1. hydroxylated α-quartz SiO2(0001) with 9.7 geminal silanols per nm², after adsorption of 2.8 HCl per nm², 1.44 nm² cell: r²SCAN+rVV10 (remark: from a provisional projection) mean Cl-H ICOHP for added Cl bonded to 1 H -7.40 eV, ICOBI_avg (Cl–H) for added Cl with 1 Cl–H bonds 0.79